| Formula | Space group | System | Method | Remark | Result |
|---|---|---|---|---|---|
| amorphous oxide of In and Zn in the atomic ratio 1:5 | - | Zn atom (bonded to 4 O; 3.19 Å from the defect) at interstitial H (charge -1; as H on metal; nearest metals Zn at 1.7 Å, Zn at 1.7 Å, Zn at 1.9 Å, Zn at 3.1 Å and Zn at 3.2 Å) | LAK on r2SCAN geometries | such values missed their lab check; a learned potential made the glass; usually not the lowest form at this charge | quadrupole coupling C_Q of ⁶⁷Zn 8.9 MHz |
| TiTaN2 | I41/amd | Si on Ti's site, an ordered alloy | optB86b-vdW on r2SCAN geometries | not checked against measurements | solution energy (against bulk Si and bulk Ti) 3.58 eV |
| HfZrO4 | Pc | F on O's site next to Mg on Hf's site, polar orthorhombic phase, Hf and Zr in alternate (001) planes, charge 0, spin 1/2, on the O site with 1 Hf and 2 Zr at a mean 2.11 Å, about C1 symmetry, nucleus: O with 1 Hf at 2.00 Å, 1 Zr at 2.10 Å and 1 Mg at 2.16 Å, 2.63 Å from the atom with the most spin | DD-PBE0 on HSE06 geometries | this charge is never the stable one | isotropic ¹⁷O hyperfine coupling a -9.94 MHz; axial ¹⁷O hyperfine coupling b (A∥ = a + 2b) -9.62 MHz; quadrupole coupling eQVzz/h of ¹⁷O -1.06 MHz; net spin on the atom (in its Voronoi cell) 0.055 electrons |
| the reaction CO* → C* + O* on Si-terminated NiSi2(111) precovered with 15.6 Si per nm² | - | 1.15 nm² cell | RPBE//rev-vdW-DF2 | the barrier may be too high, as the path starts above the reactants' lowest state; the surface itself rearranges; it binds differently on the clean surface | energy of the transition state less that on the clean surface, both relative to the gas -0.12 eV |
| bilayer of GaSe-type GaInS2 (S-Ga-In-S from the bottom) on PtSe2 in AbC AccA stacking | - | site order bottom to top, uppercase = anion, coherently strained layers | DFT (LDA) | not checked against measurements | interlayer spacing between the facing atomic planes 2.828 Å; electrostatic potential step (vacuum above minus below) -198.3 mV; interlayer shear mode of rigid layers 18.7 cm-1; interlayer breathing mode of rigid layers 27.1 cm-1 |
| elementary step CH$_3$N(CH$_3$)CH$_2$CHNCH$_2$* + * → CH$_3$N(CH$_3$)CH$_2$CHNCH* + H* on NiAl(100) with Al termination | - | - | optB88-vdW//rev-vdW-DF2 | not checked against measurements | reaction energy (each species adsorbed separately) -0.15 eV |
| amorphous In-Ga-Zn oxide (In:Ga:Zn = 2:3:1) | - | O atom (neighbours Ga at 1.83 Å (which has 4 O), In at 2.11 Å (5 O), In at 2.13 Å (4 O); 2.59 Å from the defect) at an O vacancy holding one H (charge +1; as H on metal; the missing O was bonded to 3 In; nearest metals In at 2.0 Å, In at 2.1 Å, In at 2.4 Å, Ga at 3.1 Å and Zn at 3.3 Å) | DFT-r2SCAN | such values missed their lab check; a learned potential made the glass | quadrupole coupling C_Q of ¹⁷O 5.23 MHz; field-gradient asymmetry η 0.56 |
| Si$_{0.5}$Ge$_{0.5}$(100)-(2×1):H surface (one H per dimer atom) | - | reaction Si-H* + Ti(NMe2)4 → Si-Ti(NMe2)3* + HNMe2 (ligand exchange on a hydrogen-ended surface), 1.22 nm² surface cell | r2SCAN+rVV10 | not checked against measurements; one random arrangement of the alloy | adsorption energy before reaction (negative if bound) -0.64 eV; reaction energy (from the separated reactants to the separated products) -0.13 eV; reaction energy (from the separated reactants to the adsorbed products, before desorption) -0.25 eV; desorption energy of the gaseous product 0.12 eV |
| bare Cu(100) | - | C atom (in C2H5Zn; bonded to 2 H, C and Zn) of the adsorbed product of the step ZnEt2 → ZnEt* + Et*, coverage 0.99 per nm² | PBEsol ΔSCF on r2SCAN+rVV10 geometries | not checked against measurements; the product may have lower forms | core-level C 1s binding-energy shift (relative to C bonded to 2 H, C and Zn in gaseous ZnEt2, after adding the adsorbate-free surface's work function) -1.66 eV |
| splitting of surface-bound Si$_2$H$_6$ into adsorbed SiH$_3$SiH$_2$ and one hydrogen adatom on the silicon-terminated (112) face of tetragonal MoSi$_2$ precovered with 16.9 fluorine atoms per square nanometer | - | surface cell area 1.24 nm² | harmonic transition-state theory on optB88-vdW//rev-vdW-DF2 | the same calculation in rev-vdW-DF2 missed its lab check on clean surfaces' barriers; the surface itself rearranges; the layer rearranges into a higher form than its reference, and a lower one may exist; the layer has a lower arrangement that the search missed; may include a further rebuilding of the surface | log10 of the backward rate constant in s⁻¹ (300 °C, per site at unit coverages) 7.3 |
| α-quartz SiO$_2$ | No. 154 | fluorine at the oxygen position adjacent to an oxygen vacancy defect, net magnetization 1 μB (q = +2), 0 μB (q = +1), metastable geometry for q = +2 | DFT-r2SCAN | one charge is never the lowest (negative U); the pair isn't bound at some charges; one charge would lose its carrier to a band; from an extrapolated curve; such barriers missed their lab check, and real ones can be far lower | Marcus capture barrier (hole capture at charge +1) 0.93 eV |
| aqueous cleavage of the Si-N bond of Si(OSiH3)3-NHSiH3 (a cluster model of silicon oxynitride) by HO2⁻ (keeping its O-O bond) | - | 3 additional explicit water molecules, 1 M etchant, associative mechanism | ωB97M-V/SMD//B3LYP-D4 | this method missed its lab check; ωB97M-V's Si-N barriers are far below those from measured etch rates | Gibbs energy barrier at 25 °C (largest rise from the reactants or any minimum reached first) 29.6 kJ/mol; log10 of the Eyring rate per bond in s⁻¹ (25 °C, 1 mol/L of etchant) 7.6; log10 of the second-order Eyring rate constant per bond in L mol⁻¹ s⁻¹ (25 °C, dilute limit) 7.6 |
| free-standing (100) nanosheet of β-Ga$_2$O$_3$ (C2/m) containing 6 layers of cations | - | (hkl) relative to a 12.2 Å × 3.0 Å × 5.8 Å cell, 2 × 1 in-plane supercell, adsorbate-free, 2 Mg on Ga sites with 1 V_O per 35 Å² cell, dopants in the first cation layer | r2SCAN+rVV10 | not checked against measurements | solution energy (taking up rock-salt MgO and giving off β-Ga2O3) 0.696 eV per Mg; change on doping in the vacuum-level step (face near the dopants minus far face) -0.24 eV |
| AlN | - | lithium at the aluminum position adjacent to titanium at the aluminum position, charge -2, spin 1/2, about Cs symmetry, nucleus: N with 3 Al at 1.85 to 1.89 Å and 1 Ti at 2.03 Å, 2.03 Å from the atom with the most spin, mean of 2 alike | PBEsol on HSE06 geometries | - | isotropic ¹⁴N hyperfine coupling a -2.31 MHz; axial ¹⁴N hyperfine coupling b (A∥ = a + 2b) 1.08 MHz; quadrupole coupling eQVzz/h of ¹⁴N -0.48 MHz; net spin on the atom (in its Voronoi cell) 0.026 electrons |
| 4H-SiC | - | gallium at the silicon position adjacent to a silicon vacancy defect, both defect sites at hexagonal (h) Si positions, net magnetization 2 μB in charge state -1 and 3 μB in charge state -2 | HISS | the same atoms are lower as another defect; the spin is unsure; may be a broken-symmetry spin state; the pair isn't bound at some charges; such values missed their lab check | relaxation energy (charge -1, from the geometry of charge -2) 0.26 eV; Huang Rhys factor (charge -1, from the geometry of charge -2) 3.9; effective phonon energy (charge -1, along the -1/-2 configuration coordinate) 55 meV; relaxation energy (charge -2, from the geometry of charge -1) 0.26 eV; Huang Rhys factor (charge -2, from the geometry of charge -1) 3.9; effective phonon energy (charge -2, along the -1/-2 configuration coordinate) 54 meV |
| zincblende ZnS | - | hydrogen interstitial, net magnetization 1 μB (q = 0), 0 μB (q = -1) | HISS | one charge is never the lowest (negative U); such values missed their lab check | emission width at 0 K (electron capture at charge 0) 0.27 eV; emission width at 0 K (hole capture at charge -1) 0.28 eV |
| bare β-Mo2N(001) | - | ordered monolayer of the carboxylic acid C19H38O2 (R-COOH → RCOO* + ½ H2, R = octadecyl), 3.69 molecules per nm², 2 per cell | optB88-vdW on rev-vdW-DF2 geometries | not checked against measurements; r2SCAN+rVV10's magnetism here may be an artefact; the uncoated surface has a lower, rebuilt form | reaction energy per molecule (from the uncoated surface and the gas, negative if favourable) -4.47 eV |
| gaseous Fe(CO)4(N2)⁻ | - | doublet, in loosely held pieces, anion of: tetracarbonyl(dinitrogen)iron | ωB97X-D3(BJ) | - | shortest Fe-C distance 1.769 Å |
| gas-phase oxidative-addition pathway from CuI + H$_2$O to CuH(OH)I | - | - | ωB97X-D3(BJ) | a species has a lower, rearranged form; a species is a high-lying triplet, not what would really form | Hirshfeld charge on the Cu in the product 0.46 e |
| C on Si's site with added H near the interface of pseudomorphic Si0.75Ge0.25 on Si(001) | - | at a depth of 3.4 Å in the Si$_{0.75}$Ge$_{0.25}$ from interface 1 | DFT-r2SCAN | one site in one model; not checked against measurements | binding energy (positive if bound) relative to interstitial H 8.3 Å into the Si0.75Ge0.25 (Fermi level at the VBM of Si0.75Ge0.25) 0.76 eV; binding energy (positive if bound) relative to interstitial H 8.3 Å into the Si0.75Ge0.25 (Fermi level at mid-gap of Si0.75Ge0.25) 0.98 eV; binding energy (positive if bound) relative to interstitial H 8.3 Å into the Si0.75Ge0.25 (Fermi level at the CBM of Si0.75Ge0.25) 0.74 eV |
| V_O + 2 H near the a-La$_2$O$_3$/a-SiO$_2$ interface | - | z = 6.0 Å into amorphous SiO$_2$, with z = 0 at interface 1 | DFT-r2SCAN | one site in one model; not checked against measurements | passivation reaction energy (negative if exothermic) exchanging atoms with H2 molecules (Fermi level at mid-gap of amorphous La2O3) -1.26 eV |
| product complex of the gas-phase protolysis InCp + PH3 → In(PH2) + CpH | - | spin singlet | ωB97X-D3(BJ) | - | H-C distance (bond that the reaction forms) 1.10 Å; H-C Mayer bond order (bond that the reaction forms) 0.92 |
| h-BN | P63/mmc | C on N's site next to O on N's site, at the measured lattice, charge 0, atom: C with 3 B at 1.43 to 1.48 Å, part of the defect | PBEsol ΔSCF on r2SCAN geometries | such values missed their lab check | core-level C 1s binding-energy shift (relative to C on N's site at charge -1) 1.32 eV |
| gaseous AlMe2(CH2SiMe3) | - | name: dimethyl(trimethylsilylmethyl)aluminium | G0W0@ωB97X-D3(BJ)//ωB97X-D3(BJ) | - | binding energy of occupied level 1 (counted from the highest, with levels of like energy grouped) 9.4 eV |
| CH4 adsorbed on Rh(211) precovered with 7.5 CH3 per nm² | - | 1.07 nm² cell | rev-vdW-DF2 | this method missed its lab check on clean surfaces | adsorption energy (negative if bound) -0.13 eV; change in adsorption energy from the clean surface (positive if weaker) 0.11 eV |
| clean Si(100)-p(2×2) with buckled dimers | - | Hf atom (bonded to 4 N, and to 2 Si of the surface) of intact adsorbed Hf(NEtMe)4, at a coverage of 0.42/nm² | PBEsol ΔSCF on r2SCAN+rVV10 geometries | its lab check passed, but had no case like this; its calibration, in a metal, may not carry over; less sure, as electrons probably drifted into a level that the hole pulls down; less sure for a transition metal in a compound | core-level Hf 4f7/2 binding energy (from the vacuum level of the adsorbate-free surface, calibrated to one measured line) 20.79 eV |
| perovskite SrZrO$_3$:(La,K) with 1 La and 1 K on the Sr sublattice, 8 formula units | - | lowest-energy config. found, stress = 0, SG Pm, pseudocubic a ≤ b ≤ c, single domain, 0 K, const. strain | DFT-PBEsol | the same calculation in r2SCAN+rVV10 missed its lab check; the cell is polar, so this may be a frozen ferroelectric's response | lowest principal static permittivity 32.8; middle principal static permittivity 37.1; highest principal static permittivity 38.8 |
| reaction Hhfac* → hfac* + H* on Al/Cu-terminated η2-CuAl(001) (axes b < c < a) | - | Hhfac: hexafluoroacetylacetone (enol), hfac: hexafluoroacetylacetonate | rev-vdW-DF2 | the surface itself rearranges | O-H distance in the transition state (breaking bond) 1.35 Å; magnitude of the transition state's imaginary frequency (rigid slab) 1052 cm-1; net Bader charge on the adsorbate in the transition state -2.36 e; zero-point correction to the forward barrier -0.20 eV |
| the aqueous equilibrium [Ge(OH)4] + C6H6O ⇌ [Ge(C6H5O)(OH)3(H2O)] | - | ligand, in any protonation state: phenolate | r2SCAN-D4/SMD//B3LYP-D4 with no outer waters | not checked against measurements, and ωB97M-V/SMD's mean absolute error on binding constants is 9.3 log units | log10 of the equilibrium constant at 25 °C -6.4 |
| O interstitial in amorphous Ga-Zn-O (Ga:Zn = 1:1) | - | site that relaxes to a peroxide ion in charge state 0, with one O bonded to two Ga at 1.92 and 1.93 Å and the second O to two Zn at 2.04 and 2.13 Å | HSE06 (relaxed in HSE06) | a learned potential made the glass; not checked against measurements, and a related check on crystals missed; the RPA puts such levels lower in energy; one site in one model; may include the glass's own relaxation; includes a lasting rearrangement of the glass | transition level below conduction band (0/-2) 1.53 eV |
| H-covered Ge(110) with one adatom bound to each topmost Ge | - | etch step (*Ge)(*GeH)2GeI + HI(g) → (*GeH)2GeI2 + *GeH (HI breaking the Ge-Ge back bond), 1.36 nm² surface cell | HSE06-D3(BJ)//r2SCAN+rVV10 | not checked against measurements | adsorption energy before reaction (negative if bound) -0.27 eV |
| near-interface Ga dangling bond backed by three N, Si$_3$N$_4$ on the polar faces of GaN | - | 0.6 Å into the GaN from interface 1, the Ga face, (0001), of GaN against Si3N4, total charge 0, reaction: Ga• + HF → Ga-F + H | HISS | one path at one site in one model; an end point may not be fully relaxed; not checked against measurements | reaction energy from separated reactants to separated products 0.12 eV |